Calculated properties

bulk SnO2 (P42/mnm) in which Mo substitutes for 4.17 mol% of the Sn (dopant density 1.1×10²¹ cm⁻³), neutral dopants on a regular lattice, r2SCAN cell of the dopant-free crystal, SOC off; HSE06 on r²SCAN geometries (remark: not checked against measurements); calculated mean energy of the lowest majority-spin Mo d level in the gap (above the valence band edge): 1.34 eV; calculated bottom of the lowest majority-spin Mo d level in the gap (above the valence band edge): 1.34 eV; calculated top of the lowest majority-spin Mo d level in the gap (above the valence band edge): 1.35 eV; filling of the lowest majority-spin Mo d level in the gap: 100 %; share on Mo of the lowest majority-spin Mo d level in the gap: 75 %
C2/m β-Ga2O3 with 1.67% Mo substitution on the Ga sublattice (6.3×10²⁰ dopants/cm³), periodically repeated neutral dopants, site with 6 O neighbors, r2SCAN lattice constants of the pristine host, no SOC; TASK on r²SCAN geometries (remark: not checked against measurements); calculated mean energy of the lowest majority-spin Mo d level in the gap (above the valence band edge): 2.46 eV; calculated bottom of the lowest majority-spin Mo d level in the gap (above the valence band edge): 2.46 eV; calculated top of the lowest majority-spin Mo d level in the gap (above the valence band edge): 2.46 eV; filling of the lowest majority-spin Mo d level in the gap: 100 %; share on Mo of the lowest majority-spin Mo d level in the gap: 82 %
β-Ga2O3 (C2/m) with Mo on 2.5% of the Ga sites (9.5×10²⁰ cm⁻³), periodic array of neutral dopants, site beside 6 O, at the undoped r2SCAN lattice, no spin-orbit coupling; TASK on r²SCAN geometries (remark: not checked against measurements); calculated mean energy of the lowest majority-spin Mo d level in the gap (above the valence band edge): 2.48 eV; calculated bottom of the lowest majority-spin Mo d level in the gap (above the valence band edge): 2.47 eV; calculated top of the lowest majority-spin Mo d level in the gap (above the valence band edge): 2.49 eV; filling of the lowest majority-spin Mo d level in the gap: 100 %; share on Mo of the lowest majority-spin Mo d level in the gap: 82 %